Computed values

1. Zn4SSe3 (P-43m, cubic): r2SCAN calculated width of the largest electronic gap close to E_F 2.014 eV, calculated HOMO-LUMO gap 2.014 eV